Simulation summary

Calculations on hcp-Ru STGB (10-11)[1-210] with Al solute (solute coverage of one atom per 0.66 nm²) with r2SCAN meta-GGA (remark: not checked against measurements) yield a free-surface segregation energy from a substitutional site in bulk Ru (negative if bound) (solute at its most stable site on either fracture surface) of -1.12 eV.